Simulation summary

Calculations on Ta5MoN6 (tantalum molybdenum nitride) (P-6m2) (+1.2% biaxial strain in the (0001) plane) with r2SCAN yield a strain normal to the (0001) plane of -0.460 %.

Calculations on lead sesquioxide (P21/c) (+2.4% uniaxial strain along [100]) with PBEsol yield a lattice constant a of 7.739 Å, a lattice constant b of 5.616 Å, a lattice constant c of 7.772 Å, a density of 9.890 g/cm³, a mean distance to the nearest neighbour of 2.186 Å and a shortest distance from O to its first shell of neighbours of 2.127 Å. Measurements on unstrained Pb2O3 (P21/c) find a density of 10.05 g/cm³ (298 K).

With PBE, we obtain for ordered MgS0.8Se0.2 (R3m) a volume of 23.8 Å³/atom.

With SCAN, we obtain for AlCd3GaO8Sn (Cm) (+2% biaxial strain in the (010) plane) an electron effective mass of 0.19 m_e.

Calculations on YLuO3 (yttrium lutetium oxide) (P3m1) (+3% biaxial strain in the (0001) plane, other dimensions held) with CHGNet 0.3.0 (machine-learned potential) yield an energy relative to the unstrained cell of 26.01 meV/atom and a mean in-plane stress, positive in tension of 9.819 GPa.

Calculations on Ca4GeN4 (P21/c) (-3% biaxial strain in the (010) plane) with PBEsol yield a hole mass (harmonic mean over directions) of 1.237 m_e, an energy relative to the unstrained cell of 17.73 meV/atom and a mean in-plane stress, positive in tension of -6.544 GPa.

With PBEsol, we obtain for AlGaB2N4 (Amm2) (-2% uniaxial strain along [001]) a lowest optical phonon at the zone centre (negative if imaginary) of 201.2 cm⁻¹, a mean electronic relative permittivity of 5.118 and a long-wavelength refractive index (mean over directions) of 2.262.

With SevenNet-0 (machine-learned potential), we obtain for MgCd2Zn5Te8 (P3m1) a volume of 31.8 Å³/atom.

Calculations on InGaAl2P4 (indium gallium aluminum phosphide) (P3m1) with PBEsol yield a hole mass (harmonic mean over directions) of 0.334 m_e.

Calculations on NaLaZr2O6 (sodium lanthanum zirconium oxide) (Amm2) with vdW-DF-cx yield a volume of 13.9 Å³/atom.

Calculations on ordered In1.5Al0.5O3 (R3) with LDA yield a lattice constant a of 5.294 Å, a lattice constant c of 13.93 Å, a density of 6.889 g/cm³, a mean distance to the nearest neighbour of 1.979 Å, a shortest distance from O to its first shell of neighbours of 1.902 Å and a longest distance from O to its first shell of neighbours of 2.255 Å.

With Tersoff (force field), we obtain for CSi7 (C2/m) (+2.25% biaxial strain in the (001) plane) an energy relative to the unstrained cell of 11.20 meV/atom and a mean in-plane stress, positive in tension of 4.570 GPa.

Calculations on HfTi3O8 (C2/m) with SevenNet-l3i5 (machine-learned potential) yield a volume of 11.2 Å³/atom.

Calculations on S7SeSn2Ti2 (P3m1) with PBE+D3(BJ) yield a formation energy of -0.72 eV/atom.

Calculations on Bi3GeSbTe7 (P3m1) (at 4 GPa) with LDA (remark: doubtful: the gap is so narrow that the bands may be inverted) yield an electron effective mass of 0.05 m_e.

With PBE, we obtain for CoOPtSe (R3m) (-1.2% biaxial strain in the (10-10) plane) a lattice constant c of 19.76 Å, a density of 10.28 g/cm³, a mean distance to the nearest neighbour of 2.062 Å, a shortest distance from O to its first shell of neighbours of 1.985 Å, a longest distance from O to its first shell of neighbours of 2.058 Å and a strain normal to the (10-10) plane of 1.545 %.